Computed values

PBE0-D3(BJ) on r2SCAN+rVV10 geometries gives one H2 molecule in phosphosilicate glass with one P to eight Si (modelled as Si32P4O74) (remark: not checked against measurements; the glass is a bond-switching model) a median activation energy of permeability for 5 model cells (peak of the lowest-barrier path across the glass, gas-phase reference) of 0.33 eV and an energy barrier for diffusion along the easiest path through the glass (highest point minus lowest-energy site, median of 5 supercells) of 0.48 eV. r2SCAN on r2SCAN+rVV10 geometries gives one H2 molecule in amorphous phase of SiO2 (passing through a ring of 9 Si and 9 O at one periodic cell's bottleneck, centred 2.6 Å from the nearest atom of the undisturbed structure, closest contact 2.39 Å between H of the gas and O of the glass) (remark: not checked against measurements; a learned potential made the glass; one of the path's saddles is unconfirmed, so the barrier may be too low) a permeation energy barrier ΔE_perm (top of the easiest pathway through the glass, with the free gas as zero) of 0.07 eV and a diffusion energy barrier ΔE_diff (top of the easiest pathway through the glass, with the lowest-energy site as zero) of 0.11 eV. rev-vdW-DF2 on r2SCAN+rVV10 geometries predicts that one CH4 molecule in porous organosilicate glass (SiCOH) with a CH3:Si ratio of 2:3 (Si27C18O45H54 model) (at the bottleneck of one simulation cell, centered 2.39 Å from the nearest atom of the unperturbed glass, shortest guest–host contact H···O 2.29 Å) (remark: not checked against measurements; the glass is a bond-switching model; a lower path may be missing; the top is approximate, as no saddle converged) has a permeation energy barrier ΔE_perm (top of the easiest pathway through the glass, with the free gas as zero) of -0.09 eV and a diffusion energy barrier ΔE_diff (top of the easiest pathway through the glass, with the lowest-energy site as zero) of 0.16 eV. r2SCAN on r2SCAN+rVV10 geometries gives one Xe atom in a-C:H (36 at.% H, C96H54) (passing through one cell's bottleneck, a ring of 15 C, centre 0.39 Å from the closest atom of the undisturbed matrix, closest approach of Xe to C 2.04 Å) (remark: not checked against measurements; the glass is a bond-switching model; the gas is partly an ion, which semilocal DFT favours) a permeation energy barrier ΔE_perm (top of the easiest pathway through the glass, with the free gas as zero) of 9.60 eV and a diffusion energy barrier ΔE_diff (top of the easiest pathway through the glass, with the lowest-energy site as zero) of 9.54 eV. r2SCAN+rVV10 predicts that one H2 molecule in amorphous SiOCN with 11 at.% H (Si40O40N18C10H14 model) (one simulation cell's bottleneck, Si9N6O3 ring, centered 1.67 Å from the closest atom of the pristine glass, closest contact H···H = 1.83 Å) (remark: not checked against measurements; the glass is a bond-switching model) has a permeation energy barrier ΔE_perm (top of the easiest pathway through the glass, with the free gas as zero) of 0.23 eV, a diffusion energy barrier ΔE_diff (top of the easiest pathway through the glass, with the lowest-energy site as zero) of 0.37 eV and a ΔZPE (permeation barrier) of 0.13 eV. r2SCAN on r2SCAN+rVV10 geometries gives one H2 molecule in Si36O75H6 model of amorphous SiO2 with a 1:6 OH-to-Si ratio (passing through a ring of 12 Si and 12 O at one periodic cell's bottleneck, centred 2.43 Å from the nearest atom of the undisturbed structure, closest contact 2.40 Å between H of the gas and O of the glass) (remark: not checked against measurements; the glass is a bond-switching model) a permeation energy barrier ΔE_perm (top of the easiest pathway through the glass, with the free gas as zero) of 0.15 eV and a diffusion energy barrier ΔE_diff (top of the easiest pathway through the glass, with the lowest-energy site as zero) of 0.20 eV. r2SCAN on r2SCAN+rVV10 geometries predicts that one Ne atom in hydrogenated amorphous SiCN with 21 atomic percent hydrogen (simulated as Si46N32C26H28) (migration bottleneck in a single cell, within a ring of 11 Si, 5 C and 6 N, nearest atom of the unperturbed glass 1.83 Å from the center, Ne–H the shortest contact at 1.97 Å) (remark: not checked against measurements; the glass is a bond-switching model) has a permeation energy barrier ΔE_perm (top of the easiest pathway through the glass, with the free gas as zero) of 0.33 eV and a diffusion energy barrier ΔE_diff (top of the easiest pathway through the glass, with the lowest-energy site as zero) of 0.38 eV. PBE0-D3(BJ) on r2SCAN+rVV10 geometries predicts that one Xe atom in SiN:H (amorphous, H content 20 at.%, model Si44N62H26) (bottleneck site of one supercell, within a ring formed by 7 Si and 7 N atoms, centred 1.71 Å from the closest atom of the undistorted network, shortest contact Xe···H = 2.51 Å) (remark: not checked against measurements; the glass is a bond-switching model; bonds of the glass change) has a permeation energy barrier ΔE_perm (top of the easiest pathway through the glass, with the free gas as zero) of 5.40 eV and a diffusion energy barrier ΔE_diff (top of the easiest pathway through the glass, with the lowest-energy site as zero) of 4.37 eV. rev-vdW-DF2 on r2SCAN+rVV10 geometries predicts that one H2 molecule in fluorosilicate glass (SiOF) with 7% F (modelled as Si36F8O68) (at one cell's bottleneck, in a ring of 11 Si and 11 O atoms, centred 2.19 Å from the nearest atom of the undisturbed glass, closest contact H to O 2.29 Å) (remark: not checked against measurements; the glass is a bond-switching model) has a permeation energy barrier ΔE_perm (top of the easiest pathway through the glass, with the free gas as zero) of 0.22 eV and a diffusion energy barrier ΔE_diff (top of the easiest pathway through the glass, with the lowest-energy site as zero) of 0.36 eV. r2SCAN on r2SCAN+rVV10 geometries predicts that one Kr atom in organosilicate glass (SiCOH) with CH3/Si = 1/3 (Si30C10O55H30 model) (bottleneck site of one supercell, within a ring formed by 11 Si and 11 O atoms, centred 1.21 Å from the closest atom of the undistorted network, shortest contact Kr···H = 2.64 Å) (remark: not checked against measurements; the glass is a bond-switching model) has a permeation energy barrier ΔE_perm (top of the easiest pathway through the glass, with the free gas as zero) of 1.03 eV and a diffusion energy barrier ΔE_diff (top of the easiest pathway through the glass, with the lowest-energy site as zero) of 1.07 eV. r2SCAN+rVV10 predicts that one H2 molecule in amorphous phase of Ta2O5 (remark: not checked against measurements; a learned potential made the glass; in some cells a lower path may be missing, or the top is approximate, as no saddle converged) has a median activation energy of permeability for 5 model cells (peak of the lowest-barrier path across the glass, gas-phase reference) of 1.06 eV, a ZPE-corrected permeation barrier (highest point on the lowest-barrier path through the glass, relative to the free gas, median of 5 cells) of 1.24 eV, an energy barrier for diffusion along the easiest path through the glass (highest point minus lowest-energy site, median of 5 supercells) of 1.16 eV and an E_diff incl. ZPE (top of easiest path through the glass vs. lowest site, median of 5 cells) of 1.25 eV.